First-principles data

With r2SCAN+SOC, we obtain for Ag3Au5 (Amm2) a volume of 17.3 Å³/atom.

Calculations on CdInAsTe (R3m) with r²SCAN yield a volume of 31.7 Å³/atom.

Calculations on Cs6Au4BrCl (I4/mmm) with r2SCAN+D3(BJ) yield a static dielectric constant of 7.8.

With GGA-PBEsol, we obtain for Y3NiZn2Al3 (P-62m) a lowest optical phonon at the zone centre (negative if imaginary) of 117.0 cm⁻¹, a resistivity from phonons at 300 K (in the basal plane) of 76.08 μΩ cm, a resistivity from phonons at 300 K (along c) of 41.81 μΩ cm, an electron-phonon coupling constant λ of 0.494 and an electrons' mean free path at 300 K of 3.690 nm.

With r²SCAN, we obtain for Y2AgCu3 (P4mm) a phonon-limited resistivity at 300 K of 20.1 μΩ cm.

Calculations on LuCuO2 (P63/mmc) with PBEsol+U yield a volume of 14.5 Å³/atom.

With LDA, we obtain for Sr2Mg3AsP7 (Cm) (remark: doubtful: it includes the strain energy of another functional's geometry) an energy of mixing from Sr5AsP7 and Mg5AsP7 in the Cm structure of 10.25 meV/atom.

Calculations on Ca2LaNbO6 (R-3) with WC yield a formation energy of -3.19 eV/atom.